amorphous In-Ga-Zn oxide (In:Ga:Zn = 2:1:2), Zn atom (with a share of the trapped electrons; neighbours O at 1.92, 1.97 and 2.08 Å; nearest metal Zn at 2.41 Å; 2.92 Å from the defect) at an O vacancy holding one H (charge -1; as H on metal; the missing O was bonded to 2 In and 2 Zn; nearest metals In at 2.2 Å, In at 2.2 Å, Zn at 2.5 Å, Zn at 2.9 Å and Zn at 3.0 Å); r2SCAN meta-GGA (remark: such values missed their lab check; a learned potential made the glass; it may ionize in a larger cell; metals trap two of the electrons, and in HSE06 such forms are almost never as stable as charge +1; includes a lasting rearrangement of the glass); quadrupole coupling C_Q of ⁶⁷Zn -23.9 MHz; field-gradient asymmetry η 0.33
w-Al0.67Sc0.33N:Ga with Ga at 8.33% of cation sites, (0001) film with ε_xx = ε_yy = 0% in the film plane, one Al28Sc16Ga4N48 SQS supercell, all dipoles reversed together via the layered hexagonal structure; r2SCAN meta-GGA; spontaneous polarization (half the charge switched along c) 112.2 μC/cm²
one bismuth atom on free-standing monolayer 1H-MoS2 with one molybdenum vacancy, relaxed adsorption geometry; r²SCAN+rVV10 (remark: this method missed its lab check); distance from the sheet's mid-plane 2.75 Å
aqueous conversion of [Ca(C4H4O6)(H2O)5] (dodecahedral, singlet, ligand bound by 2 alcohol OH and 1 carboxyl O, protonated at coordinated alcohol O ×2) to [Ca(C4H4O6)(H2O)5] (capped trigonal prismatic, singlet, ligand bound by 2 carboxyl O, protonated at alcohol O ×2), ligand, in any protonation state: L-tartrate; r²SCAN-D4/SMD//B3LYP-D4 with no outer waters (remark: not checked against measurements); standard Gibbs energy change at 25 °C -4.3 kJ/mol